Calculated properties

collision-limit rate theory on PW6B95-D3(BJ)//ωB97X-D3(BJ) run on ligand redistribution MoH₃Cl₂(g) + BH₃(g) → MoH₄Cl(g) + BH₂Cl(g) (remark: not checked against measurements; no saddle was found, and the real rate may be far lower; the pair may lose H2 instead) finished: log10 of an upper bound on the rate constant in cm³ molecule⁻¹ s⁻¹ (100 °C, high-pressure limit) = -16.5, log10 of an upper bound on the rate constant in cm³ molecule⁻¹ s⁻¹ (200 °C, high-pressure limit) = -14.8, log10 of an upper bound on the rate constant in cm³ molecule⁻¹ s⁻¹ (300 °C, high-pressure limit) = -13.6, log10 of an upper bound on the rate constant in cm³ molecule⁻¹ s⁻¹ (400 °C, high-pressure limit) = -12.8
collision-limit rate theory on ωB97M-V//ωB97X-D3(BJ) run on ligand redistribution YCl₃(g) + SiH(CH₃)₃(g) → YHCl₂(g) + SiCl(CH₃)₃(g) (remark: not checked against measurements; no saddle was found, and the real rate may be far lower) finished: log10 of an upper bound on the rate constant in cm³ molecule⁻¹ s⁻¹ (100 °C, high-pressure limit) = -24.6, log10 of an upper bound on the rate constant in cm³ molecule⁻¹ s⁻¹ (200 °C, high-pressure limit) = -21.1, log10 of an upper bound on the rate constant in cm³ molecule⁻¹ s⁻¹ (300 °C, high-pressure limit) = -18.9, log10 of an upper bound on the rate constant in cm³ molecule⁻¹ s⁻¹ (400 °C, high-pressure limit) = -17.3
collision theory for hard spheres 5 Å across run on ligand redistribution NiCl₂(g) + AlH(CH₃)₂(g) → NiHCl(g) + Al(CH₃)₂Cl(g) (remark: not checked against measurements; no saddle was found, and the real rate may be far lower; the pair may be trapped as a complex) finished: log10 of an upper bound on the rate constant in cm³ molecule⁻¹ s⁻¹ (100 °C, high-pressure limit) = -9.5, log10 of an upper bound on the rate constant in cm³ molecule⁻¹ s⁻¹ (200 °C, high-pressure limit) = -9.4, log10 of an upper bound on the rate constant in cm³ molecule⁻¹ s⁻¹ (300 °C, high-pressure limit) = -9.4, log10 of an upper bound on the rate constant in cm³ molecule⁻¹ s⁻¹ (400 °C, high-pressure limit) = -9.3
collision-limit rate theory on r2SCAN-D4//ωB97X-D3(BJ) run on gas-phase ligand exchange Sc(Me-amd)Cp2 + AlH3 → ScHCp2 + AlH2(Me-amd), Me-amd: N,N'-dimethylacetamidinate (remark: not checked against measurements; no saddle was found, and the real rate may be far lower; one step's saddle wasn't found in DFT; the pair may be trapped as a complex) finished: log10 of an upper bound on the rate constant in cm³ molecule⁻¹ s⁻¹ (100 °C, high-pressure limit) = -9.4, log10 of an upper bound on the rate constant in cm³ molecule⁻¹ s⁻¹ (200 °C, high-pressure limit) = -9.4, log10 of an upper bound on the rate constant in cm³ molecule⁻¹ s⁻¹ (300 °C, high-pressure limit) = -9.3, log10 of an upper bound on the rate constant in cm³ molecule⁻¹ s⁻¹ (400 °C, high-pressure limit) = -9.3
collision-limit rate theory on r2SCAN-D4//ωB97X-D3(BJ) run on the gas-phase protolysis Ni(tmeda)Cl2 + CH3CH(CH3)OH → Ni(CH3CH(CH3)O)(tmeda)Cl + HCl, tmeda: tetramethylethylenediamine (remark: the same calculation in ωB97M-V missed its lab check on rates; no saddle was found, and the real rate may be far lower) finished: log10 of an upper bound on the rate constant in cm³ molecule⁻¹ s⁻¹ (100 °C, high-pressure limit) = -24.2, log10 of an upper bound on the rate constant in cm³ molecule⁻¹ s⁻¹ (200 °C, high-pressure limit) = -21.5, log10 of an upper bound on the rate constant in cm³ molecule⁻¹ s⁻¹ (300 °C, high-pressure limit) = -19.8, log10 of an upper bound on the rate constant in cm³ molecule⁻¹ s⁻¹ (400 °C, high-pressure limit) = -18.6
collision-limit rate theory on PBE0-D3(BJ)//ωB97X-D3(BJ) run on the gas-phase ligand exchange Hf(CH3)3Cl + Al(CH3)3 → Hf(CH3)4 + Al(CH3)2Cl (remark: not checked against measurements; no saddle was found, and the real rate may be far lower) finished: log10 of an upper bound on the rate constant in cm³ molecule⁻¹ s⁻¹ (100 °C, high-pressure limit) = -15.6, log10 of an upper bound on the rate constant in cm³ molecule⁻¹ s⁻¹ (200 °C, high-pressure limit) = -14.2, log10 of an upper bound on the rate constant in cm³ molecule⁻¹ s⁻¹ (300 °C, high-pressure limit) = -13.4, log10 of an upper bound on the rate constant in cm³ molecule⁻¹ s⁻¹ (400 °C, high-pressure limit) = -12.7
collision-limit rate theory on r2SCAN-D4//ωB97X-D3(BJ) run on vapor-phase SiF₂ insertion into a bond of HfI₄ producing Hf(SiF₂I)I₃ (remark: the same calculation in ωB97M-V missed its lab check on rates; no saddle was found, and the real rate may be far lower; may be far slower at low pressure; the bond is only partly broken in the product) finished: log10 of an upper bound on the rate constant in cm³ molecule⁻¹ s⁻¹ (100 °C, high-pressure limit) = -9.5, log10 of an upper bound on the rate constant in cm³ molecule⁻¹ s⁻¹ (200 °C, high-pressure limit) = -9.5, log10 of an upper bound on the rate constant in cm³ molecule⁻¹ s⁻¹ (300 °C, high-pressure limit) = -9.6, log10 of an upper bound on the rate constant in cm³ molecule⁻¹ s⁻¹ (400 °C, high-pressure limit) = -9.9
collision-limit rate theory on PBE0-D3(BJ)//ωB97X-D3(BJ) run on ligand redistribution MoH₃Cl(g) + AlH₃(g) → MoH₄(g) + AlH₂Cl(g) (remark: not checked against measurements; no saddle was found, and the real rate may be far lower; the pair may be trapped as a complex) finished: log10 of an upper bound on the rate constant in cm³ molecule⁻¹ s⁻¹ (100 °C, high-pressure limit) = -9.5, log10 of an upper bound on the rate constant in cm³ molecule⁻¹ s⁻¹ (200 °C, high-pressure limit) = -9.5, log10 of an upper bound on the rate constant in cm³ molecule⁻¹ s⁻¹ (300 °C, high-pressure limit) = -9.5, log10 of an upper bound on the rate constant in cm³ molecule⁻¹ s⁻¹ (400 °C, high-pressure limit) = -9.5